NbTaBaS6 (P3, #143) (300 K) was studied in r2SCAN+rVV10, where its lattice thermal conductivity along the a axis equals 0.85 W m⁻¹ K⁻¹, its κph ∥ b equals 0.85 W m⁻¹ K⁻¹ and its c-axis lattice thermal conductivity equals 0.58 W m⁻¹ K⁻¹.
Within r2SCAN+rVV10 and r2SCAN, SrNaAs (P-62m, #189) is found to have an elastic constant C11 of 72.8 GPa, an elastic constant C12 of 18.3 GPa, an elastic constant C13 of 20.3 GPa, an elastic constant C33 of 87.0 GPa and an elastic constant C44 of 32.8 GPa.
In2Mg3Se6 (R3, #146) was studied in HSE, where its optical dielectric constant equals 5.20, its n equals 2.28, its refractive index anisotropy (Δn) equals 0.006, its normal-incidence reflectivity from ε∞ equals 0.152 and its electronic polarizability equals 42.4 Å³ per formula unit.
Within r2SCAN+U, InMnF4 (P-1, #2) (remark: has imaginary modes) is found to have a most negative vibrational frequency of the lattice of -67 cm-1, a maximum phonon wavenumber of 492 cm-1 and a highest zone-center longitudinal optical phonon frequency of 492 cm-1.
Within r2SCAN+rVV10, PaCl4 (I41/amd, #141) is found to have an avg. on-site spring constant k of Pa of 196 N/m and an avg. on-site spring constant k of Cl of 76 N/m.
Within r2SCAN+U, InFeF6 (P-31c, #163) (600 K) is found to have a lattice thermal conductivity along the a axis of 1.9 W m⁻¹ K⁻¹, a κph ∥ b of 1.9 W m⁻¹ K⁻¹ and a c-axis lattice thermal conductivity of 3.3 W m⁻¹ K⁻¹.
MnFeTiP3O12 (R3c, #161) (600 K) was studied in r2SCAN+U, where its lattice thermal conductivity along the a axis equals 1.8 W m⁻¹ K⁻¹, its κph ∥ b equals 1.8 W m⁻¹ K⁻¹ and its c-axis lattice thermal conductivity equals 1.6 W m⁻¹ K⁻¹.
ZnCdS2 (I-42d, #122) was studied in r²SCAN, where its frequency of the strongest IR mode equals 250 cm-1, its band strength A of the most intense IR absorption equals 691 km/mol, its ΣI_IR equals 1116 km/mol and its ωLO,max equals 331 cm-1.
ordered Mg0.2Zn0.8Se (P3m1, #156) was studied in r²SCAN, where its n (E ⊥ c) equals 2.424 and its refractive index nc (E ∥ c) equals 2.413.
Within PBEsol with spin–orbit coupling, GaHf4Ge (I422, #97) is found to have a TCR at room temperature of 0.35 % per K, a volume resistivity at 77 K of 5.9 μΩ·cm, a 8 nm wire resistivity at room temperature along the best of three axes of 31 μΩ·cm, a current-weighted electron mean free path at room temperature of 5.0 nm, a Drude momentum relaxation time at room temperature of 12 fs and a κe (Wiedemann–Franz, 300 K) of 22 W m⁻¹ K⁻¹.
Within r²SCAN, AlZnON (Pca21, #29) is found to have a maximum phonon wavenumber of 847 cm-1, a highest zone-center longitudinal optical phonon frequency of 847 cm-1, a phonon band centre of 427 cm-1, a first-moment Debye temperature of 819 K, a largest phonon band gap of 59 cm-1 and a zero-point energy (ZPE) of 79.4 meV per atom.
Positive charge carriers (holes) in MgSrGe (Pnma, #62) was studied in HSE06 with spin–orbit coupling, where its absolute Seebeck coefficient S(T = 300 K) at doping level N = 1e+18 cm⁻³ equals 424 μV K⁻¹, its absolute Seebeck coefficient S(T = 300 K) at doping level N = 1e+19 cm⁻³ equals 236 μV K⁻¹, its absolute Seebeck coefficient S(T = 300 K) at doping level N = 1e+20 cm⁻³ equals 92 μV K⁻¹ and its absolute Seebeck coefficient S(T = 300 K) at doping level N = 1e+21 cm⁻³ equals 35 μV K⁻¹.